Simulation summary

orthorhombic K2CuBr3 (Pnma), neutral missing bromine atom (v_Br) (site 1 of 3), calculated in a cell of 48 atoms by GGA-PBEsol => net spin moment of the cell 1 μB, largest spin moment on one atom 0.141 μB
Rb5Co2O4 (P-1), Ir substituting for Co (3-fold site), 1 in 8 by GAM => net spin moment of the cell 18 μB, largest spin moment on one atom 2.315 μB
MgCd5STe5 (P3m1), neutral Cd vacancy (site 2 of 5), 36-atom cell by r²SCAN (remark: doubtful) => net spin moment of the cell 0.222 μB, largest spin moment on one atom 0.047 μB
rhombohedral Cd5Zn2S6Se (R3m), neutral missing cadmium atom (v_Cd) (site 2 of 5), calculated in a cell of 42 atoms by GGA-PBEsol (remark: doubtful: the moment doesn't fit the electron count, so bands are partly filled on this k-mesh) => net spin moment of the cell 0.630 μB, largest spin moment on one atom 0.096 μB
monoclinic HAlSO5 (C2/c), germanium substituting for aluminum (Ge_Al), substitution level 1/4 by r²SCAN => net spin moment of the cell 1 μB, largest spin moment on one atom 0.306 μB
InCrS3, neutral antisite chromium on the indium sublattice (Cr_In) in a sheet, calculated in a cell of 20 atoms by r²SCAN => net spin moment of the cell 15 μB, largest spin moment on one atom 2.949 μB
monoclinic Ba2SiO2S2 (P2_1/m), chlorine substituting for sulfur (Cl_S) (5-fold site), substitution level 1/8 by LDA => net spin moment of the cell 0.999 μB, largest spin moment on one atom 0.187 μB
MgCo3O6 (C2/m), Ni substituting for Co (site 1 of 2), 1 in 9 by HSE => net spin moment of the cell 2 μB, largest spin moment on one atom 1.122 μB
α-MoO3 (Pnma), V substituting for Mo, 12.5% V by TASK (remark: doubtful: the moment doesn't fit the electron count, so bands are partly filled on this k-mesh) => net spin moment of the cell 0.875 μB, largest spin moment on one atom 0.395 μB
orthorhombic Mg3CdZn2O6 (C222), neutral missing zinc atom (v_Zn), calculated in a cell of 48 atoms by GGA-PBEsol => net spin moment of the cell 2 μB, largest spin moment on one atom 0.338 μB
VPt3S4Se4, iron substituting for platinum (Fe_Pt) (next to 3 S and 3 Se) in a sheet, substitution level 1/9 by BLYP (remark: doubtful: the moment doesn't fit the electron count, so bands are partly filled on this k-mesh) => net spin moment of the cell 3.317 μB, largest spin moment on one atom 1.340 μB
orthorhombic HfV2MoO10 (Pmn2_1), indium substituting for hafnium (In_Hf), substitution level 1/4 by r²SCAN => net spin moment of the cell 1 μB, largest spin moment on one atom 0.373 μB
monoclinic K4H4Se2Mo5O23 (C2), nitrogen substituting for oxygen (N_O) (site 1 of 24), substitution level 1/46 by rev-vdW-DF2 => net spin moment of the cell 1.006 μB, largest spin moment on one atom 0.621 μB
monoclinic ordered CuIn0.5Al0.5SSe (C2), neutral missing aluminum atom (v_Al), calculated in a cell of 32 atoms by LDA (remark: doubtful) => net spin moment of the cell 0.496 μB, largest spin moment on one atom 0.032 μB
Ga2Al2BN5 (Imm2), Si substituting for N (site 1 of 5), 10% Si by r²SCAN (remark: doubtful) => net spin moment of the cell 0.200 μB, largest spin moment on one atom 0.075 μB
cubic magnesium dioxide (Pa-3), niobium substituting for magnesium (Nb_Mg), substitution level 1/8 by r²SCAN => net spin moment of the cell 3 μB, largest spin moment on one atom 0.673 μB
trigonal TiMo2Se2Te4 (P3m1), bismuth substituting for tellurium (Bi_Te) (site 2 of 4), substitution level 1/16 by LDA (remark: doubtful: the moment doesn't fit the electron count, so bands are partly filled on this k-mesh) => net spin moment of the cell 0.724 μB, largest spin moment on one atom 0.073 μB
triclinic ordered InP0.75Sb0.25 (P1), tin substituting for antimony (Sn_Sb), substitution level 1/4 by r²SCAN (remark: doubtful: the moment doesn't fit the electron count, so bands are partly filled on this k-mesh) => net spin moment of the cell 0.667 μB, largest spin moment on one atom 0.106 μB
BaAl2Ti2O8 (P-3), Si substituting for Al, 1 in 4 by r2SCAN+rVV10 => net spin moment of the cell 1 μB, largest spin moment on one atom 0.571 μB
In2AlPAs2 (P3m1), Ge substituting for As (site 3 of 4), 1 in 16 by LDA (remark: doubtful: the moment doesn't fit the electron count, so bands are partly filled on this k-mesh) => net spin moment of the cell 0.530 μB, largest spin moment on one atom 0.169 μB
wurtzite MgTe (P63mc), Li substituting for Mg, 25% Li by WC (remark: doubtful) => net spin moment of the cell 0.436 μB, largest spin moment on one atom 0.198 μB
Sr2CrNbO6 (C2/m), N substituting for O (5-fold site), 1 in 18 by r2SCAN+rVV10 (remark: not the ground state) => net spin moment of the cell 8 μB, largest spin moment on one atom 2.430 μB
orthorhombic Zn2HfO4 (Imma), neutral missing zinc atom (v_Zn) (4-fold site), calculated in a cell of 28 atoms by mBJ (remark: doubtful) => net spin moment of the cell 2 μB
rhombohedral GaAl6P2As5 (R3m), neutral missing arsenic atom (v_As) (site 3 of 5), calculated in a cell of 42 atoms by r2SCAN+D3(BJ) => net spin moment of the cell 1 μB, largest spin moment on one atom 0.086 μB